a Ge dangling bond (backed by two Si and one Ge) near the interface of SiO2 on relaxed Si0.75Ge0.25(001), 0.9 Å into the Si0.75Ge0.25 from interface 1, total charge 0, reaction: Ge• + NH3 → Ge-NH2 + H by LC-ωPBE (remark: one path at one site in one model; the bonds that change differ from those named; the released atom ends up bonded, not free; not checked against measurements) → energy of the transition state relative to the neutral dangling bond alone and NH3 in the gas 1.42 eV, energy of the final state relative to the neutral dangling bond alone and NH3 in the gas 1.27 eV
a Si dangling bond (backed by three C) near the interface of nitrided SiO2 on the polar faces of 4H-SiC, 0.7 Å into the 4H-SiC from interface 1, the Si face, (0001), of 4H-SiC against nitrided SiO2, total charge 0, reaction: Si• + NH3 → Si-NH2 + H by r²SCAN (remark: one path at one site in one model; the bonds that change differ from those named; not checked against measurements) → energy of the transition state relative to the neutral dangling bond alone and NH3 in the gas 0.71 eV, energy of the final state relative to the neutral dangling bond alone and NH3 in the gas 0.41 eV